First-principles data

- polar orthorhombic (Pca21) HfO2 with C on 6.25% of the cation sites, stress-free, one quasi-random Hf30C2O64 cell: r2SCAN+rVV10 mean BEC of C 2.55 e, mean BEC of Hf 5.16 e, mean BEC of O -2.50 e
- monoclinic (P21/c) Hf0.5Zr0.5O2 with C on 6.25% of the cation sites, stress-free, one quasi-random Hf15Zr15C2O64 cell: r2SCAN+rVV10 mean BEC of C 2.67 e, mean BEC of Hf 5.13 e, mean BEC of Zr 5.21 e, mean BEC of O -2.51 e
- wurtzite AlN carrying Si on the cation sublattice at 2.08% site occupancy and C on the anion sublattice at 2.08% site occupancy, fully relaxed, single Al47SiCN47 SQS: r2SCAN+rVV10 mean Born effective charge of carbon at right angles to the c axis -2.59 e, mean BEC of C along c -2.65 e